At the PET-OMat-S+D3(BJ) (machine-learned potential) level, BaMg2Sb2 (space group P-3m1) shows a ΔE relative to I4/mmm of -13.64 meV/atom.